Calculated properties

Crystal; Case; Method; Remark; Result
CH2CHCHCH2-precovered Mo(110) (1.8 CH2CHCHCH2 per nm²) with adsorbed HCOOH; simulation cell of 1.12 nm² in the surface plane; optB88-vdW//rev-vdW-DF2; "the same calculation in rev-vdW-DF2 missed its lab check on clean surfaces; the layer has a lower arrangement that the search missed"; "adsorption energy (negative if bound) -1.69 eV; change in adsorption energy from the clean surface (positive if weaker) 0.03 eV"
H2 adsorbed on Ir(111) precovered with 2.5 hfac per nm²; 1.61 nm² cell, hfac: hexafluoroacetylacetonate; rev-vdW-DF2; "this method missed its lab check on clean surfaces; an adsorbed state may be short-lived; only a state on top of the layer, and a chemisorbed one may have been missed; it may split as it lands"; adsorption energy (negative if bound) -0.05 eV
CH3OH adsorbed on Rh(211) precovered with 9.4 CO per nm²; 1.07 nm² cell; r2SCAN+rVV10//rev-vdW-DF2; "the same calculation in rev-vdW-DF2 missed its lab check on clean surfaces; the slab's lower magnetic state isn't used"; "adsorption energy (negative if bound) -0.97 eV; change in adsorption energy from the clean surface (positive if weaker) 0.01 eV"
HCOOH on Ru(10-15) with 8.9 preadsorbed O atoms per nm²; simulation cell of 1.35 nm² in the surface plane; r2SCAN+rVV10//rev-vdW-DF2; "the same calculation in rev-vdW-DF2 missed its lab check on clean surfaces; the search may have missed a lower arrangement of the layer"; adsorption energy (negative if bound) -1.18 eV